| Crystal | Space group | Method | Result |
|---|---|---|---|
| Sc2HfB4N | R-3m, rhombohedral | r2SCAN | volume 10.3 Å³ per atom |
| PaS | Fm-3m, cubic | r2SCAN | largest atomic moment 0.55 μB; magnetisation 0.22 T; size of the spin polarisation at Fermi level 66 %; lead of parallel spins over the best other order 15 meV per magnetic atom |
| CO2 | P42/mnm, tetragonal | HSE06 | computed least direct gap 8.80 eV |
| La3Co2NbO9 | P21/c | r²SCAN+U | formation energy -3.02 eV per atom |